First-principles data

At the GGA-PBE level, In<sub>5</sub>AlAs<sub>6</sub> (No. 8) (-1.5% [100] uniaxial strain) shows a volume of 28.3 Å³ per atom.
At the GFN1-xTB (tight binding) level, Ge<sub>5</sub>Si (No. 156) (biaxial ε<sub>∥</sub> = -1%, (0001) plane) shows a volume of 23.6 Å³ per atom.